We ran GGA-PBEsol on tetragonal (P42/nmc) HfO2 with N on 3.12% of the anion sites and H on 3.12% of the anion sites (stress-free, Hf32O60N2H2 cell) (remark: the same calculation in r2SCAN+rVV10 missed its lab check; linear only in small fields; functionals disagree widely) and found that its tr(ε^S)/3 (static, relative) is 82.3, its smallest principal component of the clamped static dielectric tensor is 19.5, its middle eigenvalue of the static dielectric tensor at fixed strain is 99.5 and its greatest principal value of the static relative permittivity tensor at zero strain change is 127.8.
When perovskite BaZrO3 with 1 In for Zr and 1 Ta for Zr in 8 formula units (lowest arrangement found, stress-free, space group P-1, pseudocubic axes a ≤ b ≤ c, single domain at 0 K and fixed strain) is calculated with GGA-PBEsol (remark: the same calculation in r2SCAN+rVV10 missed its lab check; its symmetry isn't settled), the average static dielectric constant is 57.1, the static dielectric constant ε$_0$ in the a direction is 62.0, the static permittivity ε$_b$ is 59.5 and the ε$_c$(0) is 49.9.
We ran LDA on Hf$_{0.5}$Zr$_{0.5}$O$_2$ (polar orthorhombic, No. 29) doped with Ba and W on 3.12% and 3.12% of the cation sites respectively (fully relaxed, single Hf$_{15}$Zr$_{15}$BaWO$_{64}$ SQS) and found that its tr(ε^S)/3 (static, relative) is 24.6, its static dielectric tensor component ε$_{11}$ at fixed strain, with 1 along the long axis a is 21.7, its ε$_{22}$^S (static) is 27.3 and its low-frequency dielectric constant along [001], the polar axis, at constant strain is 24.9.
We ran r²SCAN on Al,H-codoped polar orthorhombic HfO$_2$ (Pca2₁) with Al on 3.12% of cation sites and H on 1.56% of anion sites (fully relaxed, single Hf$_{31}$AlO$_{63}$H SQS) and found that its tr(ε^S)/3 (static, relative) is 21.7, its static dielectric tensor component ε$_{11}$ at fixed strain, with 1 along the long axis a is 19.0, its ε$_{22}$^S (static) is 23.7 and its low-frequency dielectric constant along [001], the polar axis, at constant strain is 22.4.
When polar orthorhombic (Pca2_1) Hf$_{0.5}$Zr$_{0.5}$O$_2$, Ca on 3.12% of cation sites, compensating O vacancies on 1.56% of O sites, uncompensated O vacancies on 1.56% of O sites (fully relaxed, single Zr$_{16}$Hf$_{15}$CaO$_{62}$ SQS) is calculated with LDA (remark: not checked against measurements), the tr(ε^S)/3 (static, relative) is 23.6, the mean high-frequency relative permittivity is 5.49, the static dielectric tensor component ε$_{11}$ at fixed strain, with 1 along the long axis a is 20.7, the ε$_{22}$^S (static) is 25.3 and the low-frequency dielectric constant along [001], the polar axis, at constant strain is 24.9.
When perovskite SrZrO3 with 2 Gd for Sr and 1 Sr vacancy in 8 formula units (lowest arrangement found, stress-free, space group Pm, pseudocubic axes a ≤ b ≤ c, single domain at 0 K and fixed strain) is calculated with r²SCAN+rVV10 with PBEsol's Born charges and ε∞ (remark: this method missed its lab check), the average static dielectric constant is 28.6, the static dielectric constant ε$_0$ in the a direction is 31.6, the static permittivity ε$_b$ is 27.8 and the ε$_c$(0) is 26.5.
When NaCl-type CaO with 8 Be substituted for Ca per 16 formula units (monodomain at 0 K and constant strain, one unstressed quasi-random configuration, SG P1, pseudocubic lattice parameters a ≤ b ≤ c) is calculated with GGA-PBEsol (remark: the same calculation in r2SCAN+rVV10 missed its lab check; the rock-salt cell is probably only metastable; the rock-salt cell is partly reconstructed), the average static dielectric constant is 10.7, the static dielectric constant ε$_0$ in the a direction is 9.23, the static permittivity ε$_b$ is 10.4 and the ε$_c$(0) is 12.5.
We ran LDA on a perovskite (SrZrO$_3$)_8 cell with 1 O missing and Y occupying 2 of the Zr positions (lowest-energy config. found, stress = 0, SG Pm, pseudocubic a ≤ b ≤ c, single domain, 0 K, const. strain) (remark: the same calculation in r2SCAN+rVV10 missed its lab check; the cell is polar, so this may be a frozen ferroelectric's response) and found that its average static dielectric constant is 30.9, its static dielectric constant ε$_0$ in the a direction is 38.5, its static permittivity ε$_b$ is 26.4 and its ε$_c$(0) is 27.8.
When O-deficient Sr-doped monoclinic ZrO$_2$ (P21/c), 3.12% of cations replaced by Sr, 1.56% of O sites vacant to balance the dopant and 3.12% more vacant and uncompensated (fully relaxed, single Zr$_{31}$SrO$_{61}$ SQS) is calculated with r²SCAN (remark: not checked against measurements), the tr(ε^S)/3 (static, relative) is 20.6, the mean high-frequency relative permittivity is 5.38, the smallest principal component of the clamped static dielectric tensor is 17.0, the middle eigenvalue of the static dielectric tensor at fixed strain is 21.5 and the greatest principal value of the static relative permittivity tensor at zero strain change is 23.3.
We ran r²SCAN+rVV10 on tin-doped tetragonal-phase ZrO$_2$ (P42/nmc), doping level 6.25% of cation sites (lattice-matched to the polar phase's (111) plane under -2% biaxial strain, own minimum-energy orientation, cation disorder from a single Zr$_{30}$Sn$_2$O$_{64}$ SQS) (remark: this method missed its lab check; functionals disagree widely) and found that its tr(ε^S)/3 (static, relative) is 51.2, its out-of-plane static permittivity at fixed strain, fourfold axis about 55° from the film normal is 72.1, its smallest principal component of the clamped static dielectric tensor is 17.8, its middle eigenvalue of the static dielectric tensor at fixed strain is 39.4 and its greatest principal value of the static relative permittivity tensor at zero strain change is 96.3.
When Ho-doped polar orthorhombic ZrO$_2$ (Pca2₁) with Ho on 6.25% of cation sites and charge-compensating vacancies on 1.56% of O sites (fully relaxed, single Zr$_{30}$Ho$_2$O$_{63}$ SQS) is calculated with HSE06, the tr(ε^S)/3 (static, relative) is 25.1, the static dielectric tensor component ε$_{11}$ at fixed strain, with 1 along the long axis a is 20.9, the ε$_{22}$^S (static) is 26.3 and the low-frequency dielectric constant along [001], the polar axis, at constant strain is 27.9.
We ran r²SCAN+rVV10 on Mg-doped polar orthorhombic Hf$_{0.25}$Zr$_{0.75}$O$_2$ (Pca2₁) with Mg on 6.25% of cation sites and charge-compensating vacancies on 3.12% of O sites (fully relaxed, single Zr$_{23}$Hf$_7$Mg$_2$O$_{62}$ SQS) and found that its tr(ε^S)/3 (static, relative) is 24.4, its static dielectric tensor component ε$_{11}$ at fixed strain, with 1 along the long axis a is 20.3, its ε$_{22}$^S (static) is 24.8 and its low-frequency dielectric constant along [001], the polar axis, at constant strain is 28.0.
We ran GGA-PBEsol on Na-doped polar orthorhombic ZrO$_2$ (Pca2₁) with Na on 6.25% of cation sites and charge-compensating vacancies on 4.69% of O sites (fully relaxed, single Zr$_{30}$Na$_2$O$_{61}$ SQS) and found that its tr(ε^S)/3 (static, relative) is 26.3, its static dielectric tensor component ε$_{11}$ at fixed strain, with 1 along the long axis a is 23.0, its ε$_{22}$^S (static) is 26.8 and its low-frequency dielectric constant along [001], the polar axis, at constant strain is 29.3.
When tetragonal (P42/nmc) Hf0.5Zr0.5O2 with Ag on 6.25% of the cation sites and compensating vacancies on 4.69% of the O sites (stress-free, one quasi-random Hf15Zr15Ag2O61 cell) is calculated with LDA (remark: the same calculation in r2SCAN+rVV10 missed its lab check; the tetragonal cell is distorted, and is tetragonal only on average), the tr(ε^S)/3 (static, relative) is 28.3, the smallest principal component of the clamped static dielectric tensor is 26.1, the middle eigenvalue of the static dielectric tensor at fixed strain is 28.2 and the greatest principal value of the static relative permittivity tensor at zero strain change is 30.5.
When monoclinic P21/c ZrO$_2$ co-doped with Ca (6.25%) and Nb (12.5%) on the cation sublattice (fully relaxed, single Zr$_{26}$Nb$_4$Ca$_2$O$_{64}$ SQS) is calculated with GGA-PBEsol, the tr(ε^S)/3 (static, relative) is 21.9, the smallest principal component of the clamped static dielectric tensor is 17.6, the middle eigenvalue of the static dielectric tensor at fixed strain is 23.0 and the greatest principal value of the static relative permittivity tensor at zero strain change is 25.3.
We ran r²SCAN+rVV10 on monoclinic (P21/c) Hf0.5Zr0.5O2 with Sc on 6.25% of the cation sites and P on 6.25% of the cation sites (stress-free, one quasi-random Hf14Zr14Sc2P2O64 cell) and found that its tr(ε^S)/3 (static, relative) is 18.5, its smallest principal component of the clamped static dielectric tensor is 15.8, its middle eigenvalue of the static dielectric tensor at fixed strain is 18.4 and its greatest principal value of the static relative permittivity tensor at zero strain change is 21.3.
When HfO$_2$ in the polar orthorhombic (Pca2₁) phase with anion-site C (3.12%) and compensating vacancies on 3.12% of the O sites (fully relaxed Hf$_{32}$C$_2$O$_{60}$ supercell) is calculated with HSE06, the tr(ε^S)/3 (static, relative) is 22.3, the static dielectric tensor component ε$_{11}$ at fixed strain, with 1 along the long axis a is 19.3, the ε$_{22}$^S (static) is 23.9 and the low-frequency dielectric constant along [001], the polar axis, at constant strain is 23.7.
We ran r²SCAN on monoclinic P21/c HfO$_2$ co-doped with Al (12.5%) and Mo (6.25%) on the cation sublattice (fully relaxed, single Hf$_{26}$Al$_4$Mo$_2$O$_{64}$ SQS) and found that its tr(ε^S)/3 (static, relative) is 20.9, its smallest principal component of the clamped static dielectric tensor is 15.1, its middle eigenvalue of the static dielectric tensor at fixed strain is 20.0 and its greatest principal value of the static relative permittivity tensor at zero strain change is 27.5.